DFT results

At the RPA@r2SCAN level, hexagonal close-packed molybdenum shows a structural energy difference ΔE relative to the bcc phase of 485.8 meV/atom.